First-principles data

At the DFT (LDA) level, tetragonal P42/nmc ZrO2 with N occupying 3.12% of anion sites and compensating V_O on 1.56% of O sites (clamped to the polar phase's (001) plane at 0% biaxial strain, in its own lowest orientation, Zr32O61N2 cell) (remark: not checked against measurements) shows a shortest edge of the pseudocubic cell of 5.020 Å, a middle edge of the pseudocubic cell of 5.022 Å and a longest edge of the pseudocubic cell of 5.208 Å. According to RPBE//r2SCAN+rVV10, the reaction AlBr2* + F* + HBr(g) → AlBr3* + HF(g) at a top Al atom (originally bonded to 3 F and 3 O) on α-Al2O3(0001) slab with a fluorinated surface holding 10.2 F per nm² (in a rebuilt form of the surface, 1.37 nm² cell) (remark: not checked against measurements; a state may be metastable; the starting site has a lower form; the surface has many rebuilt forms, and lower ones may exist) has a reaction energy of the ligand's uptake of 0.54 eV. At the DD-RSH-CAM level, Be on B's site in Al7BN8 (Cm) (an ordered alloy) (remark: a lower state may be missing; a charge may not be stable; this method missed its lab check) shows a transition level above valence band (+1/0) of 0.00 eV and a transition level below conduction band (+1/0) of 5.91 eV. At the DFT-r2SCAN level, an interstitial N2 molecule in amorphous Ga-Zn oxide (Ga:Zn = 1:2) (charge 0, as an N2 molecule, with N bonded to no metal, and N bonded to Zn at 2.47 Å) (remark: a learned potential made the glass) shows a N-N bond length of 1.094 Å, a highest harmonic wavenumber of the defect's atoms, with the host held of 2381 cm-1 and a mean Bader charge of that N of -0.04 e. According to LAK on r2SCAN geometries, an O atom (bonded to 3 Ga; 3.62 Å from the defect) (the lower in coupling of 2 such) at interstitial H (charge -1; as a hydroxyl; nearest metals Ga at 2.4 Å, Ga at 2.7 Å, Ga at 2.8 Å, Ga at 2.9 Å and Ga at 3.1 Å) in am-Ga2O3 (remark: such values missed their lab check; a learned potential made the glass; metals trap two of the electrons, and in HSE06 such forms are almost never as stable as charge +1) has a quadrupole coupling C_Q of ¹⁷O of 3.76 MHz. At the HSE06 ΔSCF level, an O atom (bonded to 2 Si at 1.62 to 1.70 Å with an angle of 165°; 1.7 Å from the defect's centre; 0.1 Å into the Si from the interface) at a Si dangling bond (backed by two Si and one O) (charge -1; 0.3 Å into the Si from the interface) in a stack of HfO2 on Si(001) (remark: atoms' shifts narrowly missed their lab check; one small model of the interface; includes this model's interface dipole) shows a core-level O 1s binding-energy shift (relative to the mean line inside the amorphous HfO2 without the defect) of -0.26 eV. According to RPBE, a 5-atom Ag cluster on bare β-Mo2N(001) (unreacted with the surface) (remark: the same calculation in r2SCAN+rVV10 missed its lab check) has an energy of the heaped or upright form less the flat-lying form of 1.48 eV. At the DFT-r2SCAN level, substitutional Ag on the Zn site adjacent to substitutional S on the O site (AgZn–SO) in wurtzite ZnO (charge +3) (remark: such values missed their lab check, which had only other elements) shows an initial-state Zn 2p binding-energy shift from the perfect crystal (one atom 3.5 Å from the defect's centre, the higher in value of 2 sorts there) of 1.00 eV, an initial-state Zn 2p binding-energy shift from the perfect crystal (one atom 3.7 Å from the defect's centre) of 1.60 eV and an initial-state Zn 2p binding-energy shift from the perfect crystal (one atom 4.0 Å from the defect's centre) of 1.47 eV. At the r2SCAN+rVV10 level, a full inhibitor layer of acetic acid (bound by AcOH → C2H3O* + O* + ½ H2) on bare Mo(110) surface (1.54 nm² cell, 3.9 molecules per nm²) (remark: the first product reacted further) shows a diameter of the widest opening once the most weakly held molecule is removed of 2.7 Å, a fraction of the surface covered by the molecules' van der Waals spheres of 0.85, a diameter of the widest opening of 1.7 Å and a mean height of the molecules' top atoms above the surface of 3.7 Å. According to r2SCAN+rVV10, the reaction HfH3* + F* + SiH4(g) → HfH4* + SiH3F(g) at a top Hf atom (originally bonded to 6 F) on HfF4 (100) surface (1.52 nm² cell) (remark: not checked against measurements) has a reaction energy of the ligand's uptake of 0.98 eV. According to HSE06 ΔSCF on r2SCAN geometries, a Ga substitutional adjacent to a Se substitutional (GaSi–SeSi) in diamond cubic Si (Fd-3m) (charge +1, atom: Se with 3 Si at 2.46 to 2.47 Å and 1 Ga at 2.65 Å, part of the defect) (remark: such values missed their lab check, which had only other elements; one k-point can split like atoms by about 0.3 eV; less sure, as charge may have moved towards the hole) has a core-level Se 3d binding-energy shift (relative to Se on Si's site at charge 0) of 0.85 eV. According to transition-state theory on PBE0-D3(BJ), the gas-phase reaction Ta(nPr)Cl4 → TaHCl4 + propene (remark: not checked against measurements; the saddle lies below the separated products) has a log10 of the high-pressure rate constant in s⁻¹ (200 °C) of 2.4, a log10 of the high-pressure rate constant in s⁻¹ (300 °C) of 4.3 and a log10 of the high-pressure rate constant in s⁻¹ (400 °C) of 5.7.